CuAu-I ordered InGaAs2 in P-4m2, Si on Ga's site next to a vacancy of In, In and Ga in alternate (001) planes (the real alloy is mostly random), charge 0, C1 symmetry, atom: the defect's Si, with 4 As as neighbours by DFT-r2SCAN (remark: a nearby empty level may soften the modes too much) => on-site IFC along the stiffest principal axis (rest of the lattice fixed) 10.9 eV/Å², middle eigenvalue of the on-site force-constant matrix with all other atoms held fixed 10.1 eV/Å², self-force constant along the softest principal axis with the rest of the lattice frozen 9.63 eV/Å²
bixbyite In$_2$O$_3$, zinc–nitrogen complex (ZnIn–NO), charge +2, C1 symmetry, atom: the defect's N, with 1 O and 1 Zn as neighbours by DFT-r2SCAN => on-site IFC along the stiffest principal axis (rest of the lattice fixed) 53.1 eV/Å², middle eigenvalue of the on-site force-constant matrix with all other atoms held fixed 4.41 eV/Å², self-force constant along the softest principal axis with the rest of the lattice frozen 2.18 eV/Å²
cubic AlAs, hydrogen–beryllium complex ($\mathrm{H_{i}}$–$\mathrm{Be_{Al}}$), charge 0, C3v symmetry, atom: the defect's Be, with 1 H and 3 As as neighbours by DFT-r2SCAN => on-site IFC along the stiffest principal axis (rest of the lattice fixed) 8.78 eV/Å², middle eigenvalue of the on-site force-constant matrix with all other atoms held fixed 8.75 eV/Å², self-force constant along the softest principal axis with the rest of the lattice frozen 3.05 eV/Å²
3C-SiC in F-43m, interstitial N, 3C polytype, charge -1, C1 symmetry, atom: the defect's N, with 1 C and 2 Si as neighbours by DFT-r2SCAN => on-site IFC along the stiffest principal axis (rest of the lattice fixed) 70.2 eV/Å², middle eigenvalue of the on-site force-constant matrix with all other atoms held fixed 19.1 eV/Å², self-force constant along the softest principal axis with the rest of the lattice frozen 3.36 eV/Å²